Calculated properties

[r2SCAN meta-GGA] erbium cobalt boride ErCoB2 in Pnma: incompressibility = 160 GPa
[r2SCAN meta-GGA] copper magnesium zirconium oxide Cu2MgZrO4 in P2/m: incompressibility = 135 GPa
[r2SCAN+rVV10] Sn2Ca6Sr3GeS12 in Pmm2: incompressibility = 57 GPa
[r2SCAN meta-GGA] sodium silver aluminum germanide Na2AgAl4Ge2 in I4/mmm: incompressibility = 51 GPa